Task: estimate the r2SCAN result for Na4LiReO6 (C2/m, #12).
Answer: me* at 16° from the (100) plane normal 1.8 m_e, electron effective mass along b 2.0 m_e and me* at 16° from c 3.2 m_e